Simulation summary

Ruthenium-site gold in RuTi (Pm-3m, cubic) was studied in r2SCAN, where its Au Bader charge equals -1.56 e, its Au site moment, m(Au) equals 0 μB, its V$_{rel}$ equals 3.9 Å³, its d$_{min}$(Au-Ti) equals 2.72 Å and its d$_{min}$(Au-Ru) equals 3.06 Å.